Relaxed structures from a DFT study of Cu on Ga's site at the P core of the Lomer edge dislocation in GaP (F-43m)

They can include metastable forms and reference structures, such as a clean host or a free molecule. Learned potentials proposed many of the starting structures, and made any amorphous part.

The defect in the dipole's cell (CuGa279P280, charge -2), relaxed in r2SCAN:
560
Lattice="19.1433 -19.3605 -1.9294 19.1434 19.3605 1.9258 0 0 15.4207" pbc="T T T"
Ga 19.158 -17.298 -0.001
P 17.359 -15.866 0
P 21.182 -15.92 -0.002
Ga 19.653 -11.771 -0.001
Ga 23.492 -11.805 -0.002
Ga 15.901 -11.667 0.005
P 25.493 -10.458 -0.002
P 21.594 -10.388 -0.002
P 10.207 -10.276 0.002
P 14.072 -10.263 -0.006
P 17.821 -10.335 -0.002
Ga 8.296 -6.426 0.002
Ga 12.119 -6.425 0.002
Ga 15.871 -6.314 -0.001
Ga 19.594 -6.222 -0.002
Ga 23.454 -6.207 -0.002
Ga 27.382 -6.124 -0.002
Ga 31.32 -6.124 -0.003
P 10.207 -5.165 0
P 6.461 -5.028 -0.001
P 13.954 -5.027 -0.001
P 17.658 -4.841 -0.002
P 21.471 -4.828 -0.002
P 25.358 -4.771 -0.001
P 33.344 -4.771 -0.001
P 29.351 -4.657 -0.002
Ga 8.996 -1.192 -0.001
Ga 11.418 -1.192 0
Ga 5.32 -0.794 0
Ga 15.094 -0.793 -0.001
Ga 1.461 -0.714 0
Ga 18.953 -0.714 -0.002
Ga 22.845 -0.665 -0.002
Ga 35.857 -0.665 -0.003
Ga 26.803 -0.569 -0.007
Ga 31.898 -0.569 -0.008
Ga 12.149 -11.546 0.055
P 18.782 -18.647 1.926
Ga 21.396 -14.551 1.925
Ga 17.578 -14.501 1.926
P 23.409 -13.202 1.925
P 19.548 -13.139 1.926
P 15.843 -12.993 1.926
Ga 10.207 -8.992 1.927
Ga 14.068 -8.982 1.926
Ga 17.821 -8.998 1.926
Ga 21.598 -8.997 1.926
Ga 25.486 -9.024 1.925
Ga 29.351 -9.033 1.925
P 8.275 -7.714 1.927
P 12.139 -7.714 1.927
P 15.945 -7.627 1.926
P 19.69 -7.59 1.926
P 23.532 -7.613 1.926
P 27.418 -7.564 1.926
Ga 10.207 -3.886 1.927
Ga 6.576 -3.721 1.927
Ga 13.838 -3.721 1.927
Ga 17.468 -3.485 1.926
Ga 21.293 -3.45 1.926
Ga 25.236 -3.364 1.926
Ga 33.466 -3.364 1.926
Ga 29.351 -3.214 1.924
P 8.451 -2.43 1.927
P 11.963 -2.43 1.927
P 4.917 -2.131 1.927
P 15.497 -2.131 1.926
P 19.288 -2.066 1.926
P 23.15 -2.032 1.926
P 35.551 -2.032 1.925
P 27.16 -1.922 1.927
P 31.542 -1.922 1.927
Ga 7.855 1.829 1.927
Ga 12.559 1.83 1.926
Ga 3.88 2.012 1.927
Ga 16.535 2.012 1.926
Ga 20.4 2.063 1.926
Ga 24.2 2.132 1.927
Ga 34.502 2.132 1.926
Ga 27.744 2.625 1.913
Ga 30.958 2.627 1.912
P 10.208 2.983 1.927
P 5.987 3.329 1.927
P 14.427 3.329 1.927
P 18.376 3.44 1.927
P 22.199 3.494 1.927
P 25.769 3.781 1.936
P 32.933 3.782 1.935
Ga 8.268 7.415 1.927
Ga 12.147 7.415 1.927
Ga 16.066 7.555 1.927
Ga 19.906 7.589 1.927
Ga 23.657 7.692 1.931
P 10.207 8.88 1.927
P 14.066 8.903 1.927
P 17.964 8.972 1.926
P 21.738 9.025 1.925
P 25.487 9.097 1.921
Ga 23.687 13.046 1.926
Ga 19.964 13.138 1.926
Ga 16.105 13.153 1.927
P 18.087 14.533 1.926
P 21.9 14.519 1.926
P 29.351 4.179 2.006
Ga 27.41 7.814 1.982
Ga 15.901 -11.667 3.848
Ga 12.149 -11.546 3.798
Ga 19.158 -17.298 3.853
P 17.359 -15.866 3.852
P 21.182 -15.92 3.852
Ga 19.653 -11.77 3.852
Ga 23.492 -11.805 3.853
P 25.493 -10.458 3.853
P 21.594 -10.388 3.853
P 10.207 -10.276 3.852
P 14.072 -10.263 3.858
P 17.821 -10.335 3.855
Ga 8.296 -6.426 3.852
Ga 12.119 -6.425 3.851
Ga 15.872 -6.314 3.853
Ga 19.594 -6.221 3.853
Ga 23.455 -6.206 3.853
Ga 27.383 -6.122 3.853
Ga 31.319 -6.122 3.853
P 10.207 -5.165 3.854
P 6.461 -5.027 3.854
P 13.954 -5.027 3.854
P 17.658 -4.841 3.854
P 21.471 -4.827 3.853
P 25.359 -4.769 3.853
P 33.343 -4.769 3.853
P 29.351 -4.654 3.853
Ga 8.996 -1.192 3.853
Ga 11.419 -1.192 3.855
Ga 5.32 -0.794 3.855
Ga 15.093 -0.793 3.853
Ga 1.461 -0.713 3.855
Ga 18.954 -0.713 3.853
Ga 22.847 -0.662 3.853
Ga 35.855 -0.661 3.852
Ga 26.816 -0.542 3.853
Ga 31.885 -0.542 3.852
P 7.424 0.513 3.854
P 12.99 0.513 3.854
P 3.517 0.664 3.855
P 16.897 0.665 3.853
P 20.775 0.713 3.853
P 24.666 0.788 3.853
P 34.035 0.788 3.852
P 28.233 1.329 3.853
P 30.47 1.33 3.852
Ga 10.208 4.449 3.854
Ga 6.151 4.714 3.855
Ga 14.264 4.713 3.854
Ga 18.162 4.809 3.854
Ga 21.98 4.858 3.853
Ga 25.698 5.144 3.853
Ga 33.004 5.145 3.852
Cu 29.352 5.351 3.852
P 8.248 5.968 3.855
P 12.166 5.968 3.854
P 16.149 6.158 3.854
P 20.01 6.221 3.854
P 23.716 6.367 3.853
P 27.497 6.516 3.853
P 31.205 6.517 3.852
Ga 14.073 10.336 3.854
Ga 17.96 10.362 3.854
Ga 21.737 10.362 3.853
Ga 25.491 10.378 3.853
P 16.026 11.747 3.855
P 23.613 11.733 3.853
P 12.14 11.796 3.855
P 19.867 11.77 3.854
Ga 18.265 15.91 3.854
Ga 22.089 15.876 3.853
P 20.27 17.295 3.854
P 29.351 4.179 5.699
Ga 27.41 7.814 5.724
P 18.782 -18.648 5.78
Ga 21.39 -14.552 5.78
Ga 17.57 -14.505 5.778
P 23.404 -13.202 5.78
P 19.539 -13.139 5.78
P 15.829 -12.992 5.779
Ga 10.207 -8.984 5.765
Ga 14.068 -8.973 5.777
Ga 17.821 -8.997 5.781
Ga 21.598 -8.997 5.78
Ga 25.485 -9.024 5.78
Ga 29.351 -9.033 5.78
P 8.275 -7.709 5.782
P 12.139 -7.709 5.781
P 15.947 -7.624 5.784
P 19.69 -7.59 5.782
P 23.532 -7.613 5.78
P 27.418 -7.564 5.78
Ga 10.207 -3.886 5.78
Ga 6.577 -3.72 5.781
Ga 13.838 -3.72 5.781
Ga 17.468 -3.484 5.781
Ga 21.293 -3.45 5.781
Ga 25.236 -3.364 5.779
Ga 33.466 -3.364 5.779
Ga 29.351 -3.214 5.781
P 8.451 -2.429 5.781
P 11.964 -2.43 5.782
P 4.917 -2.131 5.782
P 15.497 -2.13 5.781
P 19.288 -2.066 5.781
P 23.15 -2.032 5.78
P 35.551 -2.032 5.779
P 27.16 -1.922 5.778
P 31.542 -1.921 5.778
Ga 7.855 1.83 5.782
Ga 12.559 1.83 5.782
Ga 3.88 2.012 5.783
Ga 16.535 2.012 5.781
Ga 20.4 2.063 5.78
Ga 24.2 2.132 5.779
Ga 34.502 2.132 5.778
Ga 27.745 2.626 5.793
Ga 30.958 2.627 5.792
P 10.207 2.983 5.782
P 5.987 3.329 5.782
P 14.427 3.329 5.782
P 18.376 3.44 5.781
P 22.199 3.494 5.779
P 25.769 3.781 5.77
P 32.933 3.782 5.769
Ga 8.268 7.415 5.782
Ga 12.147 7.415 5.782
Ga 16.066 7.555 5.782
Ga 19.905 7.59 5.78
Ga 23.657 7.693 5.775
P 10.207 8.881 5.782
P 14.065 8.903 5.782
P 17.964 8.972 5.782
P 21.738 9.025 5.782
P 25.486 9.097 5.785
Ga 23.687 13.046 5.78
Ga 19.963 13.139 5.781
Ga 16.104 13.155 5.782
P 18.087 14.533 5.782
P 21.9 14.519 5.781
Ga 19.158 -17.3 7.708
P 17.357 -15.867 7.707
P 21.179 -15.92 7.708
Ga 19.65 -11.772 7.707
Ga 23.49 -11.806 7.708
Ga 15.9 -11.672 7.706
Ga 12.14 -11.522 7.693
P 25.491 -10.458 7.707
P 21.591 -10.389 7.708
P 10.207 -10.256 7.707
P 14.071 -10.262 7.707
P 17.816 -10.337 7.709
Ga 8.297 -6.422 7.707
Ga 12.118 -6.422 7.707
Ga 15.872 -6.312 7.71
Ga 19.594 -6.221 7.709
Ga 23.454 -6.207 7.707
Ga 27.381 -6.124 7.708
Ga 31.32 -6.124 7.707
P 10.207 -5.161 7.71
P 6.461 -5.026 7.71
P 13.954 -5.026 7.709
P 17.658 -4.84 7.71
P 21.471 -4.827 7.708
P 25.358 -4.771 7.706
P 33.344 -4.771 7.706
P 29.351 -4.657 7.707
Ga 8.996 -1.191 7.709
Ga 11.419 -1.192 7.709
Ga 5.32 -0.794 7.71
Ga 15.093 -0.793 7.709
Ga 1.461 -0.713 7.71
Ga 18.954 -0.714 7.708
Ga 22.845 -0.665 7.708
Ga 35.857 -0.665 7.707
Ga 26.804 -0.568 7.713
Ga 31.898 -0.568 7.712
P 7.424 0.513 7.71
P 12.99 0.513 7.709
P 3.516 0.664 7.71
P 16.898 0.665 7.708
P 20.776 0.713 7.708
P 24.667 0.784 7.707
P 34.035 0.785 7.706
P 28.235 1.292 7.716
P 30.469 1.294 7.715
Ga 10.207 4.449 7.71
Ga 6.148 4.713 7.71
Ga 14.267 4.713 7.709
Ga 18.168 4.808 7.708
Ga 21.988 4.855 7.705
Ga 25.678 5.097 7.695
Ga 33.024 5.098 7.694
Ga 29.351 5.314 7.658
P 8.247 5.968 7.71
P 12.168 5.968 7.709
P 16.154 6.158 7.709
P 20.019 6.221 7.708
P 23.73 6.367 7.706
P 27.435 6.571 7.693
P 31.267 6.572 7.692
Ga 14.073 10.336 7.709
Ga 17.96 10.362 7.709
Ga 21.737 10.363 7.708
Ga 25.491 10.387 7.703
P 16.027 11.747 7.709
P 23.611 11.737 7.71
P 12.14 11.796 7.709
P 19.867 11.77 7.709
Ga 18.265 15.911 7.709
Ga 22.089 15.876 7.709
P 20.27 17.295 7.708
P 18.782 -18.648 9.636
Ga 21.389 -14.553 9.636
Ga 17.571 -14.507 9.636
P 23.403 -13.203 9.635
P 19.538 -13.14 9.636
P 15.829 -12.993 9.637
Ga 10.207 -8.975 9.637
Ga 14.063 -8.976 9.637
Ga 17.82 -8.998 9.636
Ga 21.596 -8.999 9.635
Ga 25.484 -9.026 9.635
P 8.275 -7.706 9.637
P 12.139 -7.706 9.637
P 15.943 -7.627 9.637
P 19.688 -7.591 9.636
P 23.53 -7.615 9.634
P 27.417 -7.566 9.634
Ga 10.207 -3.884 9.637
Ga 6.577 -3.719 9.637
Ga 13.837 -3.719 9.637
Ga 17.469 -3.483 9.636
Ga 21.292 -3.451 9.636
Ga 25.23 -3.373 9.637
Ga 33.472 -3.374 9.637
Ga 29.351 -3.225 9.637
P 8.451 -2.428 9.637
P 11.963 -2.429 9.637
P 4.917 -2.131 9.638
P 15.497 -2.13 9.636
P 19.288 -2.065 9.636
P 23.149 -2.034 9.636
P 35.552 -2.034 9.634
P 27.155 -1.936 9.638
P 31.546 -1.936 9.637
Ga 7.854 1.829 9.637
Ga 12.56 1.83 9.637
Ga 3.878 2.012 9.638
Ga 16.536 2.012 9.636
Ga 20.4 2.06 9.635
Ga 24.192 2.121 9.634
Ga 34.51 2.122 9.632
Ga 27.712 2.574 9.634
Ga 30.992 2.575 9.634
P 10.208 2.983 9.637
P 5.986 3.329 9.637
P 14.428 3.329 9.637
P 18.379 3.44 9.636
P 22.201 3.493 9.635
P 25.767 3.775 9.632
P 32.936 3.776 9.631
P 29.351 4.128 9.633
Ga 8.268 7.415 9.637
Ga 12.147 7.415 9.637
Ga 16.069 7.555 9.636
Ga 19.909 7.588 9.635
Ga 23.659 7.688 9.632
Ga 27.418 7.838 9.619
P 10.207 8.88 9.637
P 14.067 8.902 9.636
P 17.968 8.97 9.636
P 21.742 9.024 9.636
P 25.488 9.098 9.634
Ga 23.686 13.049 9.637
Ga 19.964 13.139 9.636
Ga 16.105 13.153 9.636
P 18.087 14.533 9.636
P 21.899 14.52 9.637
Ga 19.158 -17.3 11.565
P 17.357 -15.867 11.565
P 21.179 -15.92 11.564
Ga 19.65 -11.772 11.564
Ga 23.49 -11.806 11.563
Ga 15.9 -11.672 11.568
Ga 12.14 -11.522 11.581
P 25.491 -10.458 11.563
P 21.591 -10.389 11.563
P 10.207 -10.256 11.567
P 14.071 -10.262 11.566
P 17.816 -10.337 11.564
Ga 8.297 -6.422 11.568
Ga 12.118 -6.422 11.567
Ga 15.871 -6.312 11.563
Ga 19.593 -6.222 11.563
Ga 23.451 -6.211 11.563
Ga 27.38 -6.128 11.563
Ga 31.321 -6.128 11.563
P 10.207 -5.161 11.565
P 6.461 -5.026 11.565
P 13.954 -5.026 11.565
P 17.658 -4.84 11.563
P 21.47 -4.829 11.563
P 25.355 -4.777 11.563
P 33.346 -4.777 11.563
P 29.351 -4.663 11.563
Ga 8.996 -1.191 11.565
Ga 11.418 -1.191 11.566
Ga 5.32 -0.793 11.566
Ga 15.094 -0.793 11.564
Ga 1.461 -0.714 11.566
Ga 18.953 -0.714 11.564
Ga 22.842 -0.668 11.564
Ga 35.859 -0.668 11.562
Ga 26.796 -0.574 11.563
Ga 31.906 -0.574 11.563
P 7.424 0.513 11.565
P 12.99 0.513 11.565
P 3.516 0.664 11.566
P 16.898 0.665 11.564
P 20.776 0.713 11.564
P 24.664 0.784 11.564
P 34.037 0.785 11.562
P 28.233 1.294 11.563
P 30.47 1.295 11.563
Ga 10.207 4.449 11.565
Ga 6.147 4.713 11.565
Ga 14.267 4.713 11.564
Ga 18.169 4.807 11.564
Ga 21.987 4.852 11.564
Ga 25.672 5.09 11.563
Ga 33.03 5.091 11.563
Ga 29.351 5.359 11.563
P 8.246 5.968 11.565
P 12.168 5.968 11.565
P 16.155 6.158 11.564
P 20.021 6.22 11.564
P 23.73 6.366 11.563
P 27.422 6.577 11.563
P 31.28 6.577 11.563
Ga 10.208 10.326 11.564
Ga 14.074 10.335 11.564
Ga 17.962 10.361 11.564
Ga 21.739 10.362 11.563
Ga 25.495 10.384 11.563
P 16.028 11.745 11.563
P 23.615 11.733 11.563
P 12.141 11.794 11.564
P 19.869 11.769 11.564
Ga 18.266 15.909 11.564
Ga 22.089 15.877 11.564
P 20.27 17.296 11.564
P 18.782 -18.648 13.492
Ga 21.39 -14.552 13.492
Ga 17.57 -14.505 13.495
P 23.404 -13.202 13.491
P 19.539 -13.139 13.492
P 15.829 -12.992 13.494
Ga 10.207 -8.985 13.509
Ga 14.067 -8.973 13.497
Ga 17.821 -8.997 13.492
Ga 21.597 -8.998 13.491
Ga 25.485 -9.025 13.491
P 8.275 -7.709 13.493
P 12.139 -7.709 13.492
P 15.947 -7.624 13.49
P 19.69 -7.59 13.491
P 23.531 -7.614 13.491
P 27.418 -7.566 13.491
Ga 10.207 -3.886 13.494
Ga 6.577 -3.72 13.493
Ga 13.838 -3.72 13.493
Ga 17.468 -3.485 13.491
Ga 21.291 -3.452 13.491
Ga 25.23 -3.374 13.489
Ga 33.472 -3.374 13.489
Ga 29.351 -3.225 13.488
P 8.451 -2.43 13.492
P 11.963 -2.43 13.493
P 4.917 -2.131 13.493
P 15.497 -2.131 13.492
P 19.287 -2.066 13.491
P 23.149 -2.034 13.491
P 35.552 -2.034 13.49
P 27.155 -1.936 13.488
P 31.546 -1.936 13.488
Ga 7.854 1.83 13.493
Ga 12.56 1.83 13.492
Ga 3.878 2.012 13.493
Ga 16.536 2.012 13.492
Ga 20.4 2.061 13.492
Ga 24.192 2.121 13.494
Ga 34.51 2.122 13.492
Ga 27.712 2.574 13.492
Ga 30.992 2.575 13.492
P 10.208 2.983 13.492
P 5.986 3.329 13.493
P 14.428 3.329 13.492
P 18.379 3.44 13.492
P 22.201 3.493 13.493
P 25.767 3.775 13.495
P 32.936 3.776 13.494
P 29.351 4.128 13.493
Ga 8.268 7.415 13.492
Ga 12.147 7.415 13.492
Ga 16.069 7.555 13.492
Ga 19.909 7.588 13.492
Ga 23.659 7.688 13.494
Ga 27.419 7.838 13.507
P 10.207 8.88 13.492
P 14.067 8.902 13.492
P 17.967 8.971 13.492
P 21.742 9.024 13.491
P 25.488 9.098 13.493
Ga 23.687 13.048 13.49
Ga 16.107 13.15 13.492
Ga 19.964 13.138 13.491
P 18.088 14.532 13.491
P 21.9 14.52 13.49
P 7.424 0.513 15.42
P 12.99 0.513 15.42
P 3.516 0.664 15.421
P 16.898 0.664 15.419
P 20.775 0.712 15.419
P 24.666 0.784 15.42
P 34.035 0.785 15.418
P 28.235 1.292 15.41
P 30.468 1.293 15.41
Ga 10.208 4.449 15.42
Ga 6.148 4.714 15.42
Ga 14.267 4.713 15.42
Ga 18.168 4.808 15.42
Ga 21.988 4.855 15.422
Ga 25.678 5.097 15.432
Ga 33.024 5.098 15.431
P 8.247 5.968 15.42
P 12.168 5.968 15.42
P 16.154 6.158 15.42
P 20.019 6.221 15.42
P 23.73 6.367 15.421
P 27.435 6.571 15.434
P 31.267 6.571 15.433
Ga 10.208 10.326 15.42
Ga 14.074 10.335 15.42
Ga 17.961 10.361 15.42
Ga 21.737 10.363 15.419
Ga 25.491 10.386 15.424
P 16.027 11.746 15.42
P 23.611 11.736 15.416
P 12.14 11.794 15.421
P 19.868 11.77 15.418
Ga 18.267 15.909 15.419
Ga 22.09 15.875 15.419
P 20.27 17.294 15.419
Ga 29.351 5.314 15.467
